Be4CdMgTe8Zn2 in P-4 by derived from a search for surface states (r2SCAN) (remark: may differ on a face or cut of like energy) → semilocal E_g(surface)/E_g(bulk) 95 %
Pt35SnS36 in Pmm2 by r2SCANh → E_hull (compound itself excluded from the hull) 15 meV per atom
Ca3P2 in C2/m by HSE06 → computed band gap 2.45 eV
(101) CF2 surface in Pnma by r2SCAN+rVV10 → γ_surf 0.11 J/m2
(110) AlGaPt surface in F-43m by r2SCAN → γ_surf 1.32 J/m2
MgAl2O4 in Cmcm by r2SCAN → net magnetization 0.00 μ_B/atom
PaTe3 in P21/m by r2SCAN+rVV10 → exfoliation energy 22.1 meV/Å²
PtZn3 in Pmmn, (001) surface by r2SCAN → work function 4.34 eV
beta-Ga2O3 in C2/m, (100) surface by the study of adsorption in HSE06+D4 (starting from r2SCAN's structures) → OH adsorption energy (HSE06+D4) 2.33 eV
Hg7LiMg7MoS8Se8 in Pm by r2SCAN+rVV10 → maximum atomic magnetic moment μ_max 1.76 μB, J_s 0.00 T, E(lowest non-FM order) − E(FM) -8 meV per magnetic atom
GeSc2Te in Cmcm by r2SCAN → cell volume per atom 22.3 Å³ per atom
GeLa4S2 in Cmcm by r2SCAN → ΔE_f -1.67 eV atom⁻¹